Simulation summary

ZrTiRu in I4mm by DFT (PBEsol) -> elastic stiffness coefficient c13 108.7 GPa, elastic stiffness coefficient c33 240.7 GPa, elastic stiffness coefficient c44 69.41 GPa, polarization-averaged intraband plasma energy 4.331 eV, in-plane Drude plasma frequency 4.851 eV, intraband plasma frequency ω_p (E ∥ c) 3.035 eV
Zn6S5Se in R3m by Stillinger-Weber (force field) -> mean atomic volume 20 Å^3/atom
BaCuGa2 in R-3m by DFT (PBEsol) -> resistivity ρ at 300 K 34 uOhm cm
CdPb3Sn2Se4Te2 in C2 by DFT (PBEsol) (remark: doubtful: it relaxed to a cell whose proportions differ from the given one's by over 8%) -> highest phonon frequency at q = 0 for the cell used in the calculation 138.1 1/cm, energy of mixing ΔE_mix (reference states: Pb2SnSe2Te and Cd2SnSe2Te, both in space group Immm) 9.878 meV/atom
Ag3AuC4N4S4 in Pm by DFT (PBEsol) -> mean electronic dielectric constant ε_∞ 4.384, isotropically averaged refractive index n(λ → ∞) 2.094
Sr2AlAsO6 in Fm-3m, +2% uniaxial strain along [111], other dimensions held by DFT (PBEsol) (remark: doubtful) -> mean electronic dielectric constant ε_∞ 4.262, isotropically averaged refractive index n(λ → ∞) 2.064
Ga2AlAsSb2 in P3m1 by LAK -> mean density of states in a window of roughly ±0.2 eV centred on E_F 0.020 states/eV per atom
NaZr2BiTe2 in R-3m by r2SCAN meta-GGA -> mean density of states in a window of roughly ±0.2 eV centred on E_F 0.384 states/eV per atom
Ba2CuZn in R3m by r2SCAN+SOC -> mean atomic volume 38 Å^3/atom
Hf2OSe in R3m by optB88-vdW -> mean density of states in a window of roughly ±0.2 eV centred on E_F 0.403 states/eV per atom, mean Fermi velocity ⟨v_F⟩ 4.662 10⁵ m/s
Sr2PdPtH8 in C2/m by N12 -> mean electronic dielectric constant ε_∞ 5.229, isotropically averaged refractive index n(λ → ∞) 2.287
Bi2Sb4O8S in P-1 by SevenNet-0 (machine-learned potential) -> Debye temperature (elastic) 172.6 K
Sr3PbSe4 in P4/mmm, -0.5% biaxial strain parallel to (001) by DFT (PBEsol) (remark: doubtful) -> static k value 33
TiFe4Pd in F-43m by MS1 (remark: doubtful) -> mean density of states in a window of roughly ±0.2 eV centred on E_F 0.695 states/eV per atom, spin polarization P close to the Fermi level -21.73 %, highest spin magnetic moment among all atomic sites 2.285 Bohr magnetons
MoGaB4 in Immm by HSE06 hybrid DFT -> mean density of states in a window of roughly ±0.2 eV centred on E_F 0.304 states/eV per atom
La2CoGa in R3m by r2SCAN meta-GGA -> min. optical phonon freq. at Γ (imag. as negative) 95.82 1/cm
HfNi6Sb in P4/mmm by DFT (PBEsol) -> elastic stiffness coefficient c33 279.9 GPa, elastic stiffness coefficient c44 109.0 GPa, Poisson's ratio (Voigt–Reuss–Hill average) 0.301, polycrystalline longitudinal elastic wave velocity v_l 5.403 km s⁻¹, S-wave velocity of the polycrystalline material 2.880 km s⁻¹, Debye temperature (elastic) 413.4 K
In3GaP3Sb in R3m, uniaxial strain ε = +3% along [1-100] by DFT (PBEsol) (remark: without LO-TO splitting) -> maximum zone-center phonon frequency (no LO-TO splitting) 343 1/cm
B4P3Sb in Amm2, under uniaxial strain of +1.5% in the [100] direction, other dimensions fixed by DFT-LDA -> calculated E_g (direct) 0.692 eV
Ta2Pd in P4/nmm, +0.75% shear strain between [001] and [100] by EAM (force field) (remark: without LO-TO splitting) -> maximum zone-center phonon frequency (no LO-TO splitting) 160 1/cm
TiIrNiZn in I-4m2 by DFT-LDA -> mean atomic volume 13 Å^3/atom
SbNS2F6 in C2/m, at 3 GPa by PET-OMat-S+D3(BJ) (machine-learned potential) -> mean atomic volume 15 Å^3/atom
SrGeV2O8 in P-3 by PET-OMat-S (machine-learned potential) -> mean atomic volume 15 Å^3/atom
MoAs in P-6m2, -1% uniaxial strain along [0001] by optB86b-vdW -> ρλ perpendicular to the c-axis 13.77 10⁻¹⁶ Ω m², (ρλ)_c 10.36 10⁻¹⁶ Ω m², strain energy per atom 1.404 meV/atom, σ_uniaxial (tensile > 0) -2.907 GPa